| Compound | Space group | Method | Shear modulus μ [GPa] | Young modulus [GPa] |
|---|---|---|---|---|
| ScMoC2 | R-3m | DFT (PBEsol) | 185 | 449 |
| trigonal Hf₂N₃Sr | P3̄m1 | DFT (r2SCAN) | 142 | 343 |
| hexagonal Nb₂Os₃Zr₃ | P6₃/mcm | DFT (PBEsol) | 62 | 167 |
| tetragonal AlO₆ScTe | P4₂nm | DFT (r2SCAN) | 114 | 290 |
| V3ZnC2 | P63/mmc | DFT (r2SCAN) | 135 | 330 |
| sulvanite Cu₃S₄V | - | DFT (r2SCAN) | 28 | 70 |
| monoclinic CaS₄Se₄Sn₂Sr₅ | Cm | r²SCAN+rVV10 | 26 | 66 |
| InGa3As4 | I-42m | DFT (r2SCAN) | 42 | 104 |